At the r²SCAN level, a neutral Ga vacancy defect (site 2 of 3) in Ga<sub>8</sub>CoY<sub>2</sub> in P4/mmm, tetragonal (33-atom supercell) shows an electronic density of states near the Fermi level (within about 0.4 eV) of 0.310 states/eV per atom.
At the DFT-LDA level, Au substituting for Cu (site 4 of 4) in Pt2NiCu9 in P4/mmm (11.1% Au) (remark: doubtful) shows an electronic density of states near the Fermi level (within about 0.4 eV) of 0.449 states/eV per atom.